Al<sub>6</sub>ZnY<sub>2</sub> (C2/m) by HSE06 => density of states within about 0.2 eV of the Fermi level 0.231 states/eV per atom
Sc4PtIr3 (I4/mmm) by PBEsol => elastic constant C33 219.6 GPa, elastic constant C44 81.86 GPa, Poisson's ratio (Hill average) 0.348, longitudinal speed of sound in a polycrystal 4.593 km/s, transverse speed of sound in a polycrystal 2.217 km/s, elastic Debye temperature 291.5 K
ilmenite NiTiO3 (R-3), +4.5% uniaxial strain along [1-100], other dimensions held by PBEsol+DMFT (remark: not the ground state) => theoretical band gap 3.3 eV
CSi5 (I-4m2) by v2-sregTM => density of states within about 0.2 eV of the Fermi level 0.043 states/eV per atom
ZrNbZn6 (P4/mmm) by HSE06 => theoretical band gap 0.0 eV
SnCuRhHf (F-43m) by SevenNet-0 (machine-learned potential) (remark: without LO-TO splitting) => highest zone-center phonon frequency 149 cm-1
InP (indium(III) phosphide), +1% isotropic strain within the (110) plane by CHGNet 0.3.0 (machine-learned potential) => energy relative to the unstrained cell 0.910 meV/atom, mean in-plane stress, positive in tension 0.505 GPa
MgZn3S4 (P-4m2) by PET-MAD-S 1.6 (machine-learned potential) => formation energy -1.2 eV/atom
Li<sub>2</sub>TeI<sub>6</sub> (R-3) by PET-OMat-S+D3(BJ) (machine-learned potential) => elastic constant C44 9.46 GPa, Poisson's ratio (Hill average) 0.184
ScPO<sub>4</sub> (scandium orthophosphate) (Cmmm) by r²SCAN (remark: doubtful: two programs disagree under PBEsol) => formation energy -2.7 eV/atom
Cu<sub>2</sub>Ti<sub>2</sub>C (R-3m), in the unit cell of Ti<sub>2</sub>Au<sub>2</sub>C by LAK => density of states within about 0.2 eV of the Fermi level 0.506 states/eV per atom
GeSbO<sub>2</sub>I (I4mm) by SevenNet-0 (machine-learned potential) => volume 20 Å³/atom